formula  space group  method  remark  formation enthalpy [eV/atom]
CoAsP  P21/c  WC  doubtful: it includes the strain energy of another functional's geometry  -0.51